With HSE06-D3(BJ)//r2SCAN+rVV10, we obtain for the etch step (*O)3Si(OH) + HF(g) → (*O)2SiF(OH) + *OH (HF breaking the Si-O back bond, with a neighbouring group of the surface as the proton's relay) on α-cristobalite SiO<sub>2</sub>(101) with 4.9 Q3 silanols per nm² (1.63 nm² supercell) (remark: r2SCAN+rVV10 missed its lab check on barriers; a lower path may exist) an E<sub>a</sub> from the adsorbed state of 2.20 eV, an E<sub>TS</sub> − E<sub>separated</sub> reactants of 1.53 eV and a transition-state energy relative to the final state, E<sub>TS</sub> − E<sub>FS</sub> of 1.24 eV.

With rev-vdW-DF2//r2SCAN+rVV10, we obtain for the reaction OMe* → O* + CH3* (ligand's decomposition on a metal; following MeOH → OMe* + H) on bare Ru(0001) facet (1.01 nm² supercell) an activation energy E<sub>a</sub> of 1.27 eV and a reverse barrier height E<sub>b</sub>,rev of 2.12 eV.

Calculations on the reaction Br* + H* → HBr(g) (recombinative desorption) at the two atoms of one dimer (Si-Br and Si-H) on otherwise H-terminated Si(001)-(2×1) (2.36 nm² supercell) with HSE06-D3(BJ)//r2SCAN+rVV10 (remark: r2SCAN+rVV10 missed its lab check on barriers; a lower path may exist) yield an activation energy E<sub>a</sub> of 2.96 eV, a reverse barrier from the adsorbed products of 0.22 eV and an overall reaction barrier, maximum energy rise from any state to a subsequent state, including product desorption of 3.15 eV.

With rev-vdW-DF2//r2SCAN+rVV10, we obtain for the reaction Mo(C6H6)2 → C12H11Mo* + H* (by C-H scission, on the surface's metal atoms) at a full inhibitor layer of acetylacetone (enol) (bound by Hacac → C5H7O2* + ½ H2; 3.4 per nm²) on bare TiN(100) slab (surface cell area 1.78 nm²) (remark: not checked against measurements; from a constrained structure, not a true saddle; its electronic state is in doubt) an activation barrier relative to the adsorbed state of 5.41 eV.

With optB88-vdW//r2SCAN+rVV10, we obtain for the reaction NMe3 → C3H9N* (in which the surface's N-Si bond parts; NMe3 = trimethylamine) on amorphous Si<sub>3</sub>N<sub>4</sub> with surface densities of 4.3 NH<sub>2</sub> and 4.3 NH per nm² (surface cell area 1.16 nm²) (remark: r2SCAN+rVV10 missed its lab check on barriers; its edge-sharing tetrahedra may be unusually reactive; one patch of a glass that a learned potential made; the slab has a lower form) an activation barrier relative to the adsorbed state of 1.24 eV and an energy of the transition state with respect to the separated reactants of 0.59 eV.

With r2SCAN+rVV10, we obtain for the reaction SbH3(g) → SbH2* + H* (dissociative adsorption; SbH2 goes to the Ge atom and H to the Si atom) at the two atoms of one dimer (bare Si and bare Ge) on otherwise H-terminated Si(001)-(2×1) (2.36 nm² supercell) (remark: this method missed its lab check on barriers) an E<sub>a</sub> from the adsorbed state of 0.33 eV, an E<sub>TS</sub> − E(separated reactants) of -0.52 eV and a reverse barrier height E<sub>b</sub>,rev of 2.03 eV.

Calculations on the ligand transfer F* + Zn(CH3)2 → CH3* + ZnF(CH3), which hands CH3 to a top Hf atom (originally bonded to 5 F and 3 O) on fluorinated monoclinic HfO<sub>2</sub>(-111) surface at a F coverage of 18.3 nm⁻² (1.31 nm² supercell) with RPBE//r2SCAN+rVV10 (remark: r2SCAN+rVV10 missed its lab check on barriers; a lower path may exist; the starting site has a lower form; the surface is metastable, as it has a lower form) yield an E<sub>a</sub> from the adsorbed state of 1.08 eV, an E<sub>TS</sub> − E<sub>separated</sub> reactants of 1.43 eV, a reverse barrier from the adsorbed products of 1.86 eV and an overall activation energy with desorption included, taken as the largest climb from any state to a later one of 1.76 eV.

Calculations on the reaction pyrrole → NC4H4* + H* (by N-H scission) on OH-terminated amorphous Al<sub>2</sub>O<sub>3</sub> (7.2 OH nm⁻²) (surface cell area 1.11 nm²) with optB88-vdW//r2SCAN+rVV10 (remark: r2SCAN+rVV10 missed its lab check on barriers; includes a surface proton's move; one patch of a glass that a learned potential made; the slab has a lower form) yield an activation barrier relative to the adsorbed state of 1.46 eV.

With RPBE//r2SCAN+rVV10, we obtain for the reaction H2(g) + C2H5* → H* + C2H6(g) (exchange with a surface group; the molecule's H atom bonds to the surface group's C atom, and the rest of the molecule stays on the surface) at a surface Al atom on otherwise H-covered AlN(0001) (H on three top atoms in four, a neighbouring Al bears H, 1.00 nm² cell) (remark: not checked against measurements; the saddle covers only part of the step) an E<sub>a</sub> from the adsorbed state of 0.99 eV, an E<sub>TS</sub> − E(separated reactants) of 0.89 eV and a backward barrier from an intermediate of 1.15 eV.

With RPBE//r2SCAN+rVV10, we obtain for the reaction H* + H* → H2(g) (recombinative desorption) at neighbouring atoms of two dimers in one row (Ge-H and Ge-H) on otherwise clean 2×1-reconstructed Ge(001) under an in-plane strain of +1.5% (2.64 nm² supercell) (remark: r2SCAN+rVV10 missed its lab check on barriers) an activation energy E<sub>a</sub> of 1.35 eV and a reverse barrier from the adsorbed products of 0.83 eV.

Calculations on the ligand transfer F* + HCl → Cl* + HF, which hands Cl to a top In atom (originally bonded to 6 F) on InF<sub>3</sub>(01-12) (1.17 nm² supercell) with r2SCAN+rVV10 (remark: this method missed its lab check on barriers) yield an E<sub>a</sub> from the adsorbed state of 0.07 eV, an E<sub>TS</sub> − E<sub>separated</sub> reactants of -0.33 eV, a reverse barrier from the adsorbed products of 0.73 eV and an overall activation energy with desorption included, taken as the largest climb from any state to a later one of 0.74 eV.

Calculations on the reaction AcOH → C2H3O2* + H* (by C-H scission; AcOH = acetic acid) on clean TiSi<sub>2</sub>(001) with the C54 structure (surface cell area 1.57 nm²) with r2SCAN+rVV10 (remark: this method missed its lab check on barriers; includes a rearrangement of the surface; the slab has a lower form) yield an activation barrier relative to the adsorbed state of 1.79 eV.

With RPBE//r2SCAN+rVV10, we obtain for the reaction Br* + H* → HBr(g) (recombinative desorption) at an atom of a step's edge and a top atom bonded to it (Si-Br and C-H) on stepped 4H-SiC(000-1) surface with bilayer steps, H-terminated except at the reaction site (2.62 nm² supercell) (remark: r2SCAN+rVV10 missed its lab check on barriers; the saddle may be that of another motion) an activation energy E<sub>a</sub> of 3.29 eV, a reverse barrier from the adsorbed products of -0.01 eV and an overall reaction barrier, maximum energy rise from any state to a subsequent state, including product desorption of 3.30 eV.

With r2SCAN+rVV10, we obtain for the reaction O-H* + TiCl4 → O-TiCl3* + HCl (first ligand exchange) on hydroxylated anatase-phase TiO<sub>2</sub> (001), terminal OH site density 4.7 per nm² (1.28 nm² supercell) (remark: this method missed its lab check on barriers; a more strongly bound state lies off this path; other bonds change too) an E<sub>a</sub> from the adsorbed state of 0.24 eV and an overall reaction barrier, maximum energy rise from any state to a subsequent state, including product desorption of 0.69 eV.

With r2SCAN+rVV10, we obtain for the reaction GaCH3(g) + H* → GaH(CH3)* (insertion in a surface bond) at a surface Ga atom on H-covered GaN(0001) (H on three top atoms in four, 1.05 nm² cell) (remark: not checked against measurements) an E<sub>a</sub> from the adsorbed state of 1.51 eV and an E<sub>TS</sub> − E(separated reactants) of -0.99 eV.

With optB88-vdW//r2SCAN+rVV10, we obtain for the reaction O-H* + Zr(NMe2)4 → O-Zr(NMe2)3* + HNMe2 (Zr(NMe2)4 = tetrakis(dimethylamido)zirconium) on hydroxylated monoclinic ZrO2(-111), with 4.5 bridging OH per nm² (1.33 nm² cell) (remark: r2SCAN+rVV10 missed its lab check on barriers; a lower path may exist; includes a rearrangement of the surface) an activation barrier relative to the adsorbed state of 0.49 eV.